Simulation summary

formula	space group	method	theoretical least direct gap [eV]	theoretical band gap with spin-orbit coupling [eV]	experimental value
scandium indium selenide (ScInSe₂)	R3̄m	HSE06	1.45	0.45	-
gamma-AgI	-	HSE06	2.50	2.23	band gap 2.8 eV (zincblende)